First-principles data

InGaZnO4 in a low-density amorphous state at 5.24 g/cm³, O atom (bonded to 1 In and 2 Ga; 3.83 Å from the defect) at interstitial H (charge +1; as a hydroxyl; nearest metals In at 2.6 Å, Zn at 2.6 Å, Ga at 2.7 Å, In at 2.8 Å and Zn at 2.8 Å) by DFT-r2SCAN (remark: not checked against measurements; a learned potential made the glass; without the cell's charged background, about 0.2 eV higher per unit of positive charge; with the core hole its sign may differ) -> O 1s binding energy shift without final-state effects, relative to the O average in the defect-free film 0.13 eV, initial-state chemical shift of the O 1s XPS binding energy from the same atom's defect-free value 0.16 eV